Cu(hfac)(vtms) adsorbed on Al-terminated θ-CuAl2(001), hfac: hexafluoroacetylacetonate, vtms: vinyltrimethylsilane, SiC5H12 / rev-vdW-DF2 / shortest bond from adsorbate Cu to surface Al 2.44 Å / shortest bond from adsorbate O to surface Al 1.82 Å / shortest bond from adsorbate C to surface Al 2.19 Å / longest Cu-C bond length within the adsorbate 2.09 Å / longest C-C bond length within the adsorbate 1.52 Å / longest C-Si bond length within the adsorbate 1.89 Å